## an isolated pair of neutral Be and Mo atoms, lowest electronic state found
scalar-relativistic r²SCAN results
energy of the next electron configuration found above the lowest (1.5 Å apart): 0.18 eV
energy of the next electron configuration found above the lowest (1.6 Å apart): 0.10 eV
energy of the next electron configuration found above the lowest (1.8 Å apart): 0.23 eV
energy of the next electron configuration found above the lowest (2 Å apart): 0.32 eV
energy of the next electron configuration found above the lowest (2.2 Å apart): 0.76 eV

## pair of neutral Cs and W atoms in vacuum, lowest electronic state found
scalar-relativistic r²SCAN results
energy of the next electron configuration found above the lowest (1.5 Å apart): 0.50 eV
energy of the next electron configuration found above the lowest (1.6 Å apart): 0.21 eV
energy of the next electron configuration found above the lowest (1.8 Å apart): 0.30 eV
energy of the next electron configuration found above the lowest (2 Å apart): 0.20 eV
energy of the next electron configuration found above the lowest (2.2 Å apart): 0.64 eV
energy of the next electron configuration found above the lowest (2.4 Å apart): 0.76 eV

## pair of neutral I and Xe atoms in vacuum, lowest electronic state found
scalar-relativistic r²SCAN results
energy of the next electron configuration found above the lowest (1.2 Å apart): 0.67 eV
energy of the next electron configuration found above the lowest (1.3 Å apart): 0.48 eV
energy of the next electron configuration found above the lowest (1.4 Å apart): 0.14 eV
energy of the next electron configuration found above the lowest (1.5 Å apart): 0.24 eV
energy of the next electron configuration found above the lowest (1.6 Å apart): 0.57 eV
energy of the next electron configuration found above the lowest (3 Å apart): 0.99 eV

## an isolated pair of neutral Y and Cs atoms, lowest electronic state found
scalar-relativistic r²SCAN results
energy of the next electron configuration found above the lowest (0.35 Å apart): 0.78 eV
energy of the next electron configuration found above the lowest (0.6 Å apart): 0.55 eV
energy of the next electron configuration found above the lowest (0.7 Å apart): 0.18 eV
energy of the next electron configuration found above the lowest (0.9 Å apart): 0.12 eV
energy of the next electron configuration found above the lowest (1 Å apart): 0.53 eV
energy of the next electron configuration found above the lowest (1.1 Å apart): 0.44 eV

## an isolated pair of neutral Cu and Re atoms, lowest electronic state found
scalar-relativistic r²SCAN results
energy of the next electron configuration found above the lowest (1.2 Å apart): 0.08 eV
energy of the next electron configuration found above the lowest (1.3 Å apart): 0.40 eV
energy of the next electron configuration found above the lowest (1.4 Å apart): 0.32 eV
energy of the next electron configuration found above the lowest (1.5 Å apart): 0.05 eV
energy of the next electron configuration found above the lowest (1.6 Å apart): 0.20 eV
energy of the next electron configuration found above the lowest (1.8 Å apart): 0.17 eV

## pair of neutral Na and Kr atoms in vacuum, lowest electronic state found
scalar-relativistic r²SCAN results
energy of the next electron configuration found above the lowest (0.9 Å apart): 0.95 eV

## pair of neutral Li and Fe atoms in vacuum, lowest electronic state found
scalar-relativistic r²SCAN results
energy of the next electron configuration found above the lowest (0.1 Å apart): 0.46 eV
energy of the next electron configuration found above the lowest (0.125 Å apart): 0.16 eV
energy of the next electron configuration found above the lowest (0.15 Å apart): 0.61 eV
energy of the next electron configuration found above the lowest (0.9 Å apart): 0.81 eV
energy of the next electron configuration found above the lowest (1 Å apart): 0.22 eV
energy of the next electron configuration found above the lowest (1.1 Å apart): 0.33 eV

## an isolated pair of neutral Al and Si atoms, lowest electronic state found
scalar-relativistic r²SCAN results
energy of the next electron configuration found above the lowest (0.45 Å apart): 0.23 eV
energy of the next electron configuration found above the lowest (0.9 Å apart): 0.97 eV
energy of the next electron configuration found above the lowest (1 Å apart): 0.82 eV
energy of the next electron configuration found above the lowest (1.1 Å apart): 0.60 eV
energy of the next electron configuration found above the lowest (1.2 Å apart): 0.30 eV
energy of the next electron configuration found above the lowest (1.3 Å apart): 0.08 eV

## pair of neutral Ag and Pt atoms in vacuum, lowest electronic state found
scalar-relativistic r²SCAN results
energy of the next electron configuration found above the lowest (1.8 Å apart): 0.37 eV
energy of the next electron configuration found above the lowest (2 Å apart): 0.21 eV
energy of the next electron configuration found above the lowest (2.2 Å apart): 0.06 eV
energy of the next electron configuration found above the lowest (2.4 Å apart): 0.09 eV

## pair of neutral Be and Hf atoms in vacuum, lowest electronic state found
scalar-relativistic r²SCAN results
energy of the next electron configuration found above the lowest (0.15 Å apart): 0.23 eV
energy of the next electron configuration found above the lowest (0.2 Å apart): 0.24 eV
energy of the next electron configuration found above the lowest (0.25 Å apart): 0.05 eV
energy of the next electron configuration found above the lowest (0.3 Å apart): 0.22 eV
energy of the next electron configuration found above the lowest (0.35 Å apart): 0.15 eV
energy of the next electron configuration found above the lowest (0.4 Å apart): 0.71 eV

## pair of neutral Os and Pb atoms in vacuum, lowest electronic state found
scalar-relativistic r²SCAN results
energy of the next electron configuration found above the lowest (2.4 Å apart): 0.16 eV

## pair of neutral Ti and Mo atoms in vacuum, lowest electronic state found
scalar-relativistic r²SCAN results
energy of the next electron configuration found above the lowest (1.5 Å apart): 0.06 eV
energy of the next electron configuration found above the lowest (1.6 Å apart): 0.44 eV
energy of the next electron configuration found above the lowest (2 Å apart): 0.39 eV

## pair of neutral Al and Mo atoms in vacuum, lowest electronic state found
scalar-relativistic r²SCAN results
energy of the next electron configuration found above the lowest (0.9 Å apart): 0.97 eV
energy of the next electron configuration found above the lowest (1 Å apart): 0.81 eV
energy of the next electron configuration found above the lowest (1.1 Å apart): 0.59 eV
energy of the next electron configuration found above the lowest (1.2 Å apart): 0.17 eV
energy of the next electron configuration found above the lowest (1.3 Å apart): 0.87 eV
energy of the next electron configuration found above the lowest (1.8 Å apart): 0.43 eV

## pair of neutral Be and I atoms in vacuum, lowest electronic state found
scalar-relativistic r²SCAN results
remark: the basis may hold a barely bound electron too tightly
energy of the next electron configuration found above the lowest (0.3 Å apart): 0.40 eV

## pair of neutral Sc and W atoms in vacuum, lowest electronic state found
scalar-relativistic r²SCAN results
energy of the next electron configuration found above the lowest (0.9 Å apart): 0.40 eV
energy of the next electron configuration found above the lowest (1.1 Å apart): 0.52 eV
energy of the next electron configuration found above the lowest (1.2 Å apart): 0.37 eV
energy of the next electron configuration found above the lowest (1.4 Å apart): 0.94 eV
energy of the next electron configuration found above the lowest (1.5 Å apart): 0.28 eV
energy of the next electron configuration found above the lowest (1.6 Å apart): 0.28 eV

## an isolated pair of neutral Al and Hf atoms, lowest electronic state found
scalar-relativistic r²SCAN results
energy of the next electron configuration found above the lowest (1.5 Å apart): 0.74 eV
energy of the next electron configuration found above the lowest (1.8 Å apart): 0.61 eV
energy of the next electron configuration found above the lowest (2 Å apart): 0.10 eV
energy of the next electron configuration found above the lowest (2.2 Å apart): 0.10 eV
energy of the next electron configuration found above the lowest (2.4 Å apart): 0.15 eV

## system of two uncharged Se atoms in free space, lowest electronic state found
scalar-relativistic r²SCAN results
energy of the next electron configuration found above the lowest (0.25 Å apart): 0.03 eV
energy of the next electron configuration found above the lowest (0.5 Å apart): 0.08 eV
energy of the next electron configuration found above the lowest (0.6 Å apart): 0.66 eV

## pair of neutral S and Tc atoms in vacuum, lowest electronic state found
scalar-relativistic r²SCAN results
energy of the next electron configuration found above the lowest (0.25 Å apart): 0.70 eV
energy of the next electron configuration found above the lowest (0.3 Å apart): 0.44 eV
energy of the next electron configuration found above the lowest (0.35 Å apart): 0.98 eV
energy of the next electron configuration found above the lowest (0.4 Å apart): 0.31 eV
energy of the next electron configuration found above the lowest (0.45 Å apart): 0.37 eV
energy of the next electron configuration found above the lowest (0.5 Å apart): 0.89 eV

## pair of neutral Ni and Tl atoms in vacuum, lowest electronic state found
scalar-relativistic r²SCAN results
energy of the next electron configuration found above the lowest (0.4 Å apart): 0.62 eV
energy of the next electron configuration found above the lowest (0.45 Å apart): 0.37 eV
energy of the next electron configuration found above the lowest (0.8 Å apart): 0.13 eV
energy of the next electron configuration found above the lowest (0.9 Å apart): 0.85 eV
energy of the next electron configuration found above the lowest (1.1 Å apart): 0.52 eV
energy of the next electron configuration found above the lowest (1.2 Å apart): 0.38 eV

## an isolated pair of neutral Ru and Cd atoms, lowest electronic state found
scalar-relativistic r²SCAN results
energy of the next electron configuration found above the lowest (1.6 Å apart): 0.21 eV
energy of the next electron configuration found above the lowest (1.8 Å apart): 0.71 eV
energy of the next electron configuration found above the lowest (2 Å apart): 0.40 eV
energy of the next electron configuration found above the lowest (2.2 Å apart): 0.02 eV
energy of the next electron configuration found above the lowest (2.4 Å apart): 0.13 eV
energy of the next electron configuration found above the lowest (2.6 Å apart): 0.05 eV

## pair of neutral N and Ge atoms in vacuum, lowest electronic state found
scalar-relativistic r²SCAN results
energy of the next electron configuration found above the lowest (0.6 Å apart): 0.12 eV
energy of the next electron configuration found above the lowest (0.7 Å apart): 0.08 eV
energy of the next electron configuration found above the lowest (0.8 Å apart): 0.80 eV
energy of the next electron configuration found above the lowest (1.5 Å apart): 0.84 eV

## pair of neutral Cd and In atoms in vacuum, lowest electronic state found
scalar-relativistic r²SCAN results
energy of the next electron configuration found above the lowest (0.35 Å apart): 0.40 eV
energy of the next electron configuration found above the lowest (0.4 Å apart): 0.62 eV
energy of the next electron configuration found above the lowest (0.45 Å apart): 0.59 eV
energy of the next electron configuration found above the lowest (0.5 Å apart): 0.06 eV
energy of the next electron configuration found above the lowest (1 Å apart): 0.03 eV
energy of the next electron configuration found above the lowest (1.2 Å apart): 0.88 eV

## pair of neutral Zn and Cd atoms in vacuum, lowest electronic state found
scalar-relativistic r²SCAN results
energy of the next electron configuration found above the lowest (1.5 Å apart): 0.13 eV
energy of the next electron configuration found above the lowest (1.6 Å apart): 0.37 eV
energy of the next electron configuration found above the lowest (1.8 Å apart): 0.77 eV

## an isolated pair of neutral Y and Bi atoms, lowest electronic state found
scalar-relativistic r²SCAN results
energy of the next electron configuration found above the lowest (0.35 Å apart): 0.87 eV
energy of the next electron configuration found above the lowest (0.4 Å apart): 0.01 eV
energy of the next electron configuration found above the lowest (0.45 Å apart): 0.32 eV
energy of the next electron configuration found above the lowest (0.5 Å apart): 0.42 eV
energy of the next electron configuration found above the lowest (0.6 Å apart): 0.18 eV
energy of the next electron configuration found above the lowest (0.7 Å apart): 0.86 eV

## pair of neutral P and Co atoms in vacuum, lowest electronic state found
scalar-relativistic r²SCAN results
energy of the next electron configuration found above the lowest (1.2 Å apart): 0.08 eV
energy of the next electron configuration found above the lowest (1.3 Å apart): 0.31 eV
energy of the next electron configuration found above the lowest (1.4 Å apart): 0.31 eV
energy of the next electron configuration found above the lowest (1.5 Å apart): 0.12 eV
energy of the next electron configuration found above the lowest (1.6 Å apart): 0.01 eV
energy of the next electron configuration found above the lowest (1.8 Å apart): 0.02 eV

## pair of neutral O and Tc atoms in vacuum, lowest electronic state found
scalar-relativistic r²SCAN results
energy of the next electron configuration found above the lowest (0.15 Å apart): 0.22 eV
energy of the next electron configuration found above the lowest (0.2 Å apart): 0.53 eV
energy of the next electron configuration found above the lowest (0.25 Å apart): 0.60 eV
energy of the next electron configuration found above the lowest (0.3 Å apart): 0.51 eV
energy of the next electron configuration found above the lowest (0.35 Å apart): 0.33 eV
energy of the next electron configuration found above the lowest (0.4 Å apart): 0.15 eV

## an isolated pair of neutral W and Ir atoms, lowest electronic state found
scalar-relativistic r²SCAN results
energy of the next electron configuration found above the lowest (0.45 Å apart): 0.80 eV
energy of the next electron configuration found above the lowest (0.5 Å apart): 0.88 eV
energy of the next electron configuration found above the lowest (0.6 Å apart): 0.31 eV
energy of the next electron configuration found above the lowest (0.7 Å apart): 0.24 eV
energy of the next electron configuration found above the lowest (0.8 Å apart): 0.39 eV
energy of the next electron configuration found above the lowest (0.9 Å apart): 0.37 eV

## pair of neutral Co and Pb atoms in vacuum, lowest electronic state found
scalar-relativistic r²SCAN results
energy of the next electron configuration found above the lowest (0.4 Å apart): 0.37 eV
energy of the next electron configuration found above the lowest (0.45 Å apart): 0.72 eV
energy of the next electron configuration found above the lowest (0.7 Å apart): 0.60 eV
energy of the next electron configuration found above the lowest (0.8 Å apart): 0.87 eV
energy of the next electron configuration found above the lowest (1 Å apart): 0.53 eV
energy of the next electron configuration found above the lowest (1.2 Å apart): 0.33 eV

## an isolated pair of neutral As and Ir atoms, lowest electronic state found
scalar-relativistic r²SCAN results
energy of the next electron configuration found above the lowest (0.6 Å apart): 0.98 eV
energy of the next electron configuration found above the lowest (0.7 Å apart): 0.95 eV
energy of the next electron configuration found above the lowest (0.8 Å apart): 0.91 eV
energy of the next electron configuration found above the lowest (0.9 Å apart): 0.87 eV
energy of the next electron configuration found above the lowest (1 Å apart): 0.82 eV
energy of the next electron configuration found above the lowest (1.1 Å apart): 0.61 eV

## pair of neutral O and Os atoms in vacuum, lowest electronic state found
scalar-relativistic r²SCAN results
energy of the next electron configuration found above the lowest (0.4 Å apart): 0.61 eV
energy of the next electron configuration found above the lowest (0.45 Å apart): 0.33 eV
energy of the next electron configuration found above the lowest (0.5 Å apart): 0.22 eV
energy of the next electron configuration found above the lowest (0.6 Å apart): 0.93 eV
energy of the next electron configuration found above the lowest (0.7 Å apart): 0.59 eV
energy of the next electron configuration found above the lowest (1.4 Å apart): 0.72 eV

## pair of neutral Rb and Rh atoms in vacuum, lowest electronic state found
scalar-relativistic r²SCAN results
energy of the next electron configuration found above the lowest (0.35 Å apart): 0.75 eV
energy of the next electron configuration found above the lowest (0.4 Å apart): 0.76 eV
energy of the next electron configuration found above the lowest (0.45 Å apart): 0.84 eV
energy of the next electron configuration found above the lowest (0.6 Å apart): 0.37 eV
energy of the next electron configuration found above the lowest (2 Å apart): 0.66 eV
energy of the next electron configuration found above the lowest (2.2 Å apart): 0.01 eV

## an isolated pair of neutral Mn and Fe atoms, lowest electronic state found
scalar-relativistic r²SCAN results
energy of the next electron configuration found above the lowest (1.4 Å apart): 0.01 eV
energy of the next electron configuration found above the lowest (1.5 Å apart): 0.23 eV
energy of the next electron configuration found above the lowest (1.6 Å apart): 0.04 eV
energy of the next electron configuration found above the lowest (1.8 Å apart): 0.25 eV
energy of the next electron configuration found above the lowest (2 Å apart): 0.31 eV
energy of the next electron configuration found above the lowest (2.2 Å apart): 0.33 eV